Calculated properties

When MgZnW2N4 (Imm2) is calculated with r²SCAN, the average distance from Zn to its 6 nearest neighbors is 2.170 Å.
When GaZnAl₂Ni₃ (No. 12) is calculated with r²SCAN, the average distance from Zn to its 6 nearest neighbors is 2.462 Å and the average distance from Al to its 6 nearest neighbors is 2.457 Å.
When Ga₄Zn₅Ca₂Sr (No. 5) is calculated with GGA-PBEsol, the average distance from Zn to its 6 nearest neighbors is 2.677 Å and the average distance from Ga to its 6 nearest neighbors is 2.716 Å.
When ZnAl₂Ga₂RuSc₃ (No. 38) is calculated with r²SCAN, the average distance from Zn to its 6 nearest neighbors is 2.650 Å.
When ZnMg₂O₃ (No. 15) is calculated with GGA-PBEsol, the average distance from Zn to its 6 nearest neighbors is 2.134 Å.
We ran r²SCAN on CoZn₂MgF₈ (No. 2) and found that its average distance from Zn to its 6 nearest neighbors is 2.035 Å.